Computed values

the clean TiC(100) surface with an adsorbed Rh_3 cluster (lowest-energy 3D or upright configuration) was studied in r²SCAN+rVV10, where its minimum Rh-Rh interatomic distance in the cluster equals 2.44 Å, its d_min(C_surf) equals 1.99 Å, its net atomic charge summed over the cluster, Bader method equals -0.16 e, its total Hirshfeld spin moment of the cluster equals 2.2 μ_B and its cluster adhesion energy referenced to the unrelaxed gas-phase cluster in its supported shape (positive means bound) equals 7.33 eV.
Within HSE06 on r²SCAN geometries, an O atom (bonded to 3 In and 1 Zn; 3.76 Å from the defect) at an O vacancy holding one H (charge -1; as H on metal; the missing O was bonded to 3 In and 1 Zn; nearest metals In at 1.7 Å, Zn at 2.0 Å, In at 2.5 Å, In at 2.7 Å and In at 2.8 Å) in low-density a-InGaZnO4 (ρ = 5.53 g/cm³) (remark: such values missed their lab check; a learned potential made the glass; it may ionize in a larger cell; metals trap two of the electrons, and in HSE06 such forms are almost never as stable as charge +1) is found to have a ¹⁷O quadrupole coupling C_Q (eQV_zz/h) of -2.47 MHz.
Within rev-vdW-DF2, CHC-covered Ru/Si-terminated RuSi(110) in the CsCl structure (0.97 nm² of surface per periodic cell) (remark: the surface itself rearranges; at best metastable in rev-vdW-DF2) is found to have a Φ(θ = 9.3 nm⁻²) of 3.94 eV and an average net Bader charge on each adsorbate at 9.3 nm^-2 of -0.91 e.
Within ωB97M-V//PBE0-D3(BJ), gaseous Ru(dmbd)(CO)3 (dmbd: 2,3-dimethylbutadiene) is found to have a spin multiplicity of the lowest-energy spin state of 1.
Within DD-PBE0 on HSE06 geometries, Ge on Si's site next to a vacancy of Si in diamond cubic Si in Fd-3m (charge -1, spin 3/2, about C3v symmetry, nucleus: Si with 4 Si at 2.36 to 2.37 Å, 3.94 Å from the atom with the most spin, mean of 6 alike) (remark: the ground state is unsure; the isotropic part lacks core polarization) is found to have a Si-29 contact hyperfine constant of -8.09 MHz and an anisotropic part b of the silicon-29 hyperfine interaction (where A∥ = a + 2b) of -1.40 MHz.
Within PBEsol on HSE06 geometries, O on N's site in h-BN in P63/mmc (at the measured lattice, charge 0, spin 1/2, about Cs symmetry, nucleus: N with 3 B at 1.42 to 1.47 Å, 1.47 Å from the atom with the most spin, mean of 2 alike) is found to have an isotropic part of the nitrogen-14 hyperfine tensor of 9.79 MHz, a ¹⁴N dipolar HFCC A_dip (A∥ = A_iso + 2A_dip) of 0.84 MHz, an e²Qq/h (¹⁴N) of -0.56 MHz and a net spin within the atom's Voronoi cell of 0.024 electrons.
Within a collision-limit estimate on ωB97M-V//PBE0-D3(BJ), the gas-phase reaction Pt(CO)3(PEt3) → Pt(CO)2(PEt3) + CO (remark: not checked against measurements) is found to have a log10 of an upper bound on the high-pressure rate constant in s⁻¹ at 200 °C of 11.9.
subsurface interstitial H under the Al-terminated θ-CuAl2(001) surface (the most weakly bound atom of an adsorbed layer of 9.6 H atoms/nm² (7 per cell), with the others left on the surface, most stable site up to 2.15 Å deep) was studied in r²SCAN+rVV10 on rescaled rev-vdW-DF2 geometries (remark: the same calculation in rev-vdW-DF2 missed its lab check on pure metals), where its relative energy (on-surface hydrogen taken as zero) equals 0.23 eV.
The reaction O-H* + RuCp2 → O-Ru(C5H5)* + CpH (RuCp2 = bis(cyclopentadienyl)ruthenium) at a full inhibitor layer of (dimethylamino)trimethylsilane (bound by SiMe3(NMe2) + H* → SiC3H9* + C2H7N; 0.7 per nm²) on methylated amorphous SiO2 with 2.8 Si-CH3/nm² and 1.4 OH/nm² (model of SiOCH) (A = 1.45 nm², P = 10 Pa) was studied in transition-state theory on r²SCAN+rVV10 (remark: not checked against measurements; one patch of a glass that a learned potential made; the slab may have a lower form; with estimated vibrations), where its Arrhenius parameter Ea for the rate constant from the adsorbed state at 250 °C equals 2.39 eV, its log10 of the pre-exponential factor for the reaction from the adsorbed state in s⁻¹ at 250 °C equals 12.0, its log k (base 10, k in s⁻¹) for the surface reaction from the adsorbed state at 250 °C equals -11.0, its decadic logarithm of the reverse reaction rate constant, k in s⁻¹, at 250 °C equals 6.8, its Ea,des of the gaseous product at 250 °C (Arrhenius) equals 1.39 eV and its log10 of the pre-exponential of the product desorption step in s⁻¹ at 250 °C equals 18.6.
Within RPBE on rescaled rev-vdW-DF2 geometries, Cu_Si in the topmost plane of tetragonal MoSi2(112) (Si termination) (remark: the same calculation in rev-vdW-DF2 missed its lab check on pure metals; metastable, as the impurity lies lower away from the site) is found to have a Cu_Si defect formation energy with chemical potentials from solid Cu and solid Si of 0.61 eV and a ΔE_seg (this site minus the equivalent site at 4.4 Å depth) of -1.10 eV.
the aqueous equilibrium [CrO2(O2)(H2O)] + H2O2 ⇌ [CrO(O2)2(H2O)] + H2O (ligand, in any protonation state: peroxide) was studied in r²SCAN-D4/SMD//B3LYP-D4 with no outer waters (remark: not checked against measurements, and ωB97M-V/SMD's mean absolute error on binding constants is 8.1 log units), where its log10(Keq) at T = 25 °C equals 7.6.
Within ωB97M-V//ωB97X-D3(BJ), the reactant complex (RC) for the ligand-exchange reaction IrF6 + SiH2Cl2 → IrClF5 + SiH2ClF in the gas phase (spin multiplicity 4) (remark: not checked against measurements; strong spin-orbit coupling is left out) is found to have an enthalpy minus the summed enthalpies of the isolated reactants, all at 298 K of 16.3 kJ mol⁻¹.
the (023) twin boundary in C54 TiSi2 (with a the shortest axis and c the longest) was studied in r2SCAN, where its radius of the largest empty sphere, measured to the nearest atom center equals 2.14 Å.
One CO2 molecule in hydrogenated amorphous carbon with 36 atomic percent hydrogen (simulated as C96H54) (diffusion bottleneck in a single cell, its center 1.74 Å from the closest atom of the guest-free glass, closest contact d(C–H) = 1.78 Å) was studied in r²SCAN on r²SCAN+rVV10 geometries (remark: not checked against measurements; the glass is a bond-switching model; for the intact gas, which may also react with the glass), where its Ea for permeation (highest transition state on the easiest route through the glass vs. the free gas) equals 2.51 eV and its ETS − E_min for diffusion (TS: highest point of the easiest path through the glass, min: lowest-energy site) equals 2.61 eV.
Within rev-vdW-DF2//r²SCAN+rVV10, the reaction [C4H9S]* + Ru(tmm)(CO)3 → [C4H9S]Ru(tmm)(CO)2* + CO (Ru(tmm)(CO)3 = tricarbonyl(trimethylenemethane)ruthenium) at a full inhibitor layer of butanethiol (bound by BuSH + OH* → C4H9S* + H2O; 3.3 per nm²) on amorphous HfO2 with 6.7 OH per nm² (1.19 nm² cell) (remark: not checked against measurements; one patch of a glass that a learned potential made) is found to have a ΔE_rxn (separated reactants → adsorbed products) of 0.48 eV and an E(separated products) − E(separated reactants) of 0.48 eV.
the reaction Al(C2H5)3* → Al(C2H5)2* + C2H5* on Al/Ni-terminated NiAl(110) precovered with 5.3 C2H5 per nm² (0.94 nm² of surface per periodic cell) was studied in optB88-vdW//rev-vdW-DF2 (remark: the same calculation in rev-vdW-DF2 missed its lab check on clean surfaces' barriers; counts from the reactant's rearranged layer; the top may be too high, as its layer is in a higher form than the reactant's; it binds differently on the clean surface), where its change in apparent activation energy relative to the clean surface, both measured from the gas phase equals 2.09 eV.
4H hexagonal LaYbO3 (stress-free) was studied in r²SCAN+rVV10 (remark: not checked against measurements; the 4H hexagonal cell is probably only metastable; the 4H hexagonal cell's phonons weren't tested), where its energy relative to perovskite equals 680.5 meV per formula unit.
A substitutional Hg atom (Hg_C) in cubic diamond (carbon) (total magnetic moment 2 μB for q = 0 and 1 μB for q = -1) was studied in HSE06 (remark: the spin is unsure), where its (0/-) thermodynamic transition level above the valence band edge equals 2.74 eV and its (0/-) thermodynamic transition level below the conduction band edge equals 2.56 eV.
Within ωB97M-V//ωB97X-D3(BJ), the gas-phase dissociation Ge(vinyl)4⁺ (rearranged) → Ge(vinyl)3 + C2H3⁺ (remark: not checked against measurements) is found to have a dissociation energy D_0 of 4.10 eV.
The reaction [C2H5O]* + MoO2Cl2 → Cl* + [C2H5O]MoO2Cl at a full inhibitor layer of ethanol (bound by EtOH + OH* → C2H5O* + H2O; 5.4 per nm²), less one molecule per cell, on amorphous Al2O3 surface with an OH density of 7.2 nm⁻² (cell footprint 1.11 nm²) was studied in r²SCAN+rVV10 (remark: one patch of a glass that a learned potential made; the slab has a lower form), where its interatomic distance between the reacting molybdenum and oxygen atoms at the transition state equals 1.94 Å, its interatomic distance between the reacting chlorine and aluminum atoms at the transition state equals 2.43 Å, its interatomic distance between the reacting molybdenum and chlorine atoms at the transition state equals 2.61 Å and its interatomic distance between the reacting oxygen and aluminum atoms at the transition state equals 2.67 Å.
the elementary step HCl* → Cl* + H* on the Si-terminated (011) facet of PtSi (indexed in the cell with b < a < c) was studied in harmonic transition-state theory on r²SCAN+rVV10//rev-vdW-DF2 (remark: the same calculation in rev-vdW-DF2 missed its lab check on barriers), where its lg(k_fwd/s⁻¹) at 200 °C equals 11.0, its lg(k_fwd/s⁻¹) at 300 °C equals 11.1, its lg(k_fwd/s⁻¹) at 400 °C equals 11.2, its log₁₀(k_−1/s⁻¹), reverse step, per site with θ = 1 for each reacting adsorbate, T = 300 °C equals -7.4 and its log10 of the reactive uptake coefficient per gas-surface collision at T = 300 °C equals -0.9.
Within r²SCAN+rVV10, a single Cu adatom on the Ta_0.75Ir_0.25 top layer of Ta(110) (remark: the added element's arrangement is assumed) is found to have an adatom–Ta bond length (shortest) at the lowest-barrier diffusion transition state of 2.48 Å, a hTS of the easiest hop (zero at the clean surface's outermost atom) of 2.01 Å, a Bader charge at the saddle point for the most favorable hop of -0.36 e and a magnitude of the adatom's Hirshfeld spin moment at the transition state of the lowest-barrier hop of 0.00 μ_B.
Within B3LYP-D4/C-PCM with no outer waters, [Y(HPO4)(H2O)8]+ in water (capped square antiprismatic, singlet, ligand bound by 1 phosphoryl O, protonated at phosphoryl O; ligand, in any protonation state: phosphate) is found to have a highest harmonic frequency of 3841 cm-1.
Within r²SCAN+rVV10, NF3 on unpassivated, bare Ru(0001) (adsorbed as the whole molecule, 0.99 per square nanometre) (remark: at best metastable, as a reacted form is lower in r2SCAN+rVV10) is found to have a shortest interfacial N-Ru bond, adsorbate N to substrate Ru of 2.04 Å and a maximum adsorption-induced F–N bond length change of 0.032 Å.